TiNbO4 (Imm2, #44) by DFT (PBE) -> density 3.069 g/cm³, mean distance to the nearest neighbour 1.906 Å, lattice constant a 3.947 Å, lattice constant b 6.176 Å, lattice constant c 9.092 Å, mean distance from the Ti site to its 5 nearest neighbours 1.953 Å